hexagonal intermetallic Li2YPt3 in P6/mmm was studied in r2SCAN, where its B_0 equals 124 GPa.

monoclinic PaOBr3 (protactinium oxytribromide) in C2/m was studied in r2SCAN+rVV10, where its net spin moment equals 0.0 μB per atom.